Q: What does band alignment in G0W0 (on r2SCAN's bands) give for the (11-20) surface of PbPtF6 (R-3)?
A: The ionisation energy by G0W0 is 10.29 eV and the electron affinity by G0W0 at the most stable face is 5.02 eV.